Simulation summary

r2SCAN meta-GGA run on near-interfacial V_O defect with one H atom added, a-Al2O3 on a-InGaZnO4, 0.4 Å into the amorphous Al2O3 from interface 2 (remark: one site in one model; includes a wider rearrangement of the stack; an unsure charge correction; a lower structure may be missing; the passivant doesn't stay bonded at the defect; not checked against measurements) finished: binding energy versus interstitial H 5.2 Å into amorphous Al2O3, positive if bound, p-type limit with EF at the a-InGaZnO4 VBM = 0.66 eV, EB, positive when bound, relative to interstitial H 5.2 Å deep in amorphous Al2O3, EF = E_CBM of amorphous InGaZnO4 = 0.66 eV